Computed values

V3O2F5 (space group Immm), at 300 K / r2SCAN+U / lattice contribution to the thermal conductivity along a within one grain of size 100 nm 7.5 W m⁻¹ K⁻¹ / intragrain lattice thermal conductivity along b for a grain size of 100 nm 6.3 W m⁻¹ K⁻¹ / c-axis κph within one 100 nm crystallite 2.5 W m⁻¹ K⁻¹
Cu4Y4K2Se9 (space group C2/m), temperature: 300 K / r2SCAN meta-GGA / lattice contribution to the thermal conductivity along a within one grain of size 100 nm 0.83 W m⁻¹ K⁻¹ / intragrain lattice thermal conductivity along b for a grain size of 100 nm 1.6 W m⁻¹ K⁻¹ / c-axis κph within one 100 nm crystallite 0.79 W m⁻¹ K⁻¹
magnesium thioaluminate (MgAl2S4) (space group Pnma), temperature: 300 K / r2SCAN meta-GGA / lattice contribution to the thermal conductivity along a within one grain of size 100 nm 2.5 W m⁻¹ K⁻¹ / intragrain lattice thermal conductivity along b for a grain size of 100 nm 4.1 W m⁻¹ K⁻¹ / c-axis κph within one 100 nm crystallite 4.9 W m⁻¹ K⁻¹
BaAsF7 (space group P-1), temperature: 300 K / r2SCAN meta-GGA / lattice contribution to the thermal conductivity along a within one grain of size 100 nm 1.2 W m⁻¹ K⁻¹ / intragrain lattice thermal conductivity along b for a grain size of 100 nm 0.55 W m⁻¹ K⁻¹ / c-axis κph within one 100 nm crystallite 0.67 W m⁻¹ K⁻¹
Ca2RhHfO6 (space group P21/c), at 300 K / r2SCAN meta-GGA / lattice contribution to the thermal conductivity along a within one grain of size 100 nm 3.6 W m⁻¹ K⁻¹ / intragrain lattice thermal conductivity along b for a grain size of 100 nm 3.6 W m⁻¹ K⁻¹ / c-axis κph within one 100 nm crystallite 3.8 W m⁻¹ K⁻¹
CrAgTe2 (space group R3m), temperature: 300 K / r2SCAN+rVV10 / lattice contribution to the thermal conductivity along a within one grain of size 100 nm 0.82 W m⁻¹ K⁻¹ / intragrain lattice thermal conductivity along b for a grain size of 100 nm 0.82 W m⁻¹ K⁻¹ / c-axis κph within one 100 nm crystallite 0.58 W m⁻¹ K⁻¹
alpha-zinc phosphate (space group C2/c), temperature: 600 K / r2SCAN meta-GGA / lattice contribution to the thermal conductivity along a within one grain of size 100 nm 1.3 W m⁻¹ K⁻¹ / intragrain lattice thermal conductivity along b for a grain size of 100 nm 1.3 W m⁻¹ K⁻¹ / c-axis κph within one 100 nm crystallite 0.99 W m⁻¹ K⁻¹
YbI2 (space group P-3m1), at 300 K / r2SCAN+rVV10 / lattice contribution to the thermal conductivity along a within one grain of size 100 nm 1.9 W m⁻¹ K⁻¹ / intragrain lattice thermal conductivity along b for a grain size of 100 nm 1.9 W m⁻¹ K⁻¹ / c-axis κph within one 100 nm crystallite 0.41 W m⁻¹ K⁻¹